DD-PBE0 on HSE06 geometries predicts that the Zr_Al–O_N complex in aluminum nitride AlN (charge -1, spin 1/2, about Cs symmetry, nucleus: Al with 4 N at 1.88 to 1.90 Å, 5.32 Å from the atom with the most spin, mean of 2 alike) has a ²⁷Al quadrupolar coupling constant of 1.62 MHz and a Voronoi atomic spin population ρ of 0.004 electrons. HSE gives the Vac_Al–N_O complex in theta-Al2O3 (charge 0, spin 1, on the Al site with 4 O at a mean 1.77 Å and the O site with 3 Al at a mean 1.83 Å, about Cs symmetry, nucleus: Al with 6 O at 1.89 to 1.98 Å, part of the defect, 3.75 Å from the atom with the most spin) a ²⁷Al quadrupolar coupling constant of 6.99 MHz, an asymmetry parameter of the electric-field-gradient (EFG) tensor of 0.44 and a Voronoi atomic spin population ρ of 0.000 electrons.